Calculations on orthorhombic Zn₂CdS₃ (Cmc2₁) with HSEsol (remark: doubtful: it includes the strain energy of another functional's geometry) yield a mixing enthalpy with respect to P63mc CdS and P63mc ZnS of 3.700 meV per atom.